Simulation summary

## Y4Co4SiGe3 in I4mm
PET-OMat-S (machine-learned potential) results
vt (polycrystal): 2.811 km s⁻¹
ΘD (elastic): 354.4 K